C2N2Te in Cmce, at 3 GPa
functional: rVV10
CBM effective mass: 0.81 mₑ

monoclinic Pb4Zn2S3Se3 in C2/m, no. 12
functional: r²SCAN
mean atomic volume: 24.9 Å³/atom